Computed values

MACE-MPA-0 (machine-learned potential) gives a neutral O interstitial in InF3 (space group R-3c) (32-atom cell, In-rich) a defect formation energy of 2.0 eV. DFT-LDA predicts that TiNiTaCo6Al3 (space group Pmm2) (remark: doubtful: it includes the strain energy of another functional's geometry) has an energy of formation of -0.4 eV per atom. rVV10 predicts that a (100)-oriented surface of CrB-type CaSi (13.5 Å thick film) has a calculated band gap of 0.0 eV. BLYP gives the (0001) surface of C40 VSi2 (space group P6422) (6.3 Å film) (remark: doubtful: it includes the strain energy of another functional's geometry) a surface energy of 1.5 J/m².